Compound	Symmetry	System	Method	Remark	Result
ZnAl2GeN4	I-42m	-	r2SCAN meta-GGA	signs depend on the cell's orientation	ionic part of the EO coefficient r$_{41}$ -0.57 pm/V; ionic part of the EO coefficient r$_{63}$ -0.52 pm/V
Cu2HfTe2Se	C2/m	F on Se's site	HSE06 hybrid DFT	further charges may be stable	charge-state transition level (+/-) referenced to the VBM 0.78 eV; charge-state transition level (+/-) under the CBM 0.10 eV
CaAuGaAl	C2/m	197Au Mössbauer spectrum	r2SCAN meta-GGA	-	quadrupole splitting (QS) at the Au site -0.95 mm/s; zz component of the Au electric-field-gradient tensor in its principal axis system -8.19 ×10²¹ V/m²; electric field gradient asymmetry η at the gold nucleus 0.74
TiCu2Au2	C2/m	-	r2SCAN meta-GGA	-	zz component of the Au electric-field-gradient tensor in its principal axis system -8.26 ×10²¹ V/m²; electric field gradient asymmetry η at the gold nucleus 0.70; unsigned quadrupole coupling constant (QCC) of Au 109 MHz; highest NQR transition frequency for Au 58.9 MHz
Y$_5$Ni$_{19}$	R-3m, No. 166	-	r²SCAN with spin–orbit coupling	-	magneto-crystalline anisotropy energy density K$_{MCA}$ 0.045 MJ/m³; MCA energy 0.0051 meV per magnetic atom
ScMnFeC$_2$	I-4m2, No. 119	-	r2SCAN meta-GGA	-	magnon stiffness 459 meV Å²; exchange stiffness constant 9.7 pJ/m
Cm$_4$TiO$_4$Se$_4$	C2/m, No. 12	-	r²SCAN shifted to the HSE06 gap	-	589 nm absorption coefficient due to k-conserving transitions 11 per μm
MgFeB$_{14}$	Imma, No. 74	-	r2SCAN meta-GGA	With all its spins parallel, the crystal lies 141 meV per spin above this order in r2SCAN, which is far more than in the model. So its spins don't follow the model, and none of these values can be relied on	T$_{CW}$ -385 K
CuMg$_2$AlSe$_4$	I-42m, No. 121	-	GW (G0W0@r²SCAN)	-	theoretical bandgap energy 3.08 eV
SrCoGe	P4/nmm	-	r²SCAN with spin–orbit coupling	-	magneto-crystalline anisotropy energy density K$_{MCA}$ 0.18 MJ/m³; MCA energy 0.083 meV per magnetic atom
GeSi$_2$O$_6$	C2/c, No. 15	at 300 K	r2SCAN meta-GGA	-	50% quantile of the κ$_L$-weighted phonon frequency distribution 85 1/cm; 90% quantile of the κ$_L$-weighted phonon frequency distribution 279 1/cm
CaFe$_2$Ga$_3$	Cmcm, No. 63	-	r²SCAN with spin–orbit coupling	-	magneto-crystalline anisotropy energy density K$_{MCA}$ 0.015 MJ/m³; MCA energy 0.0048 meV per magnetic atom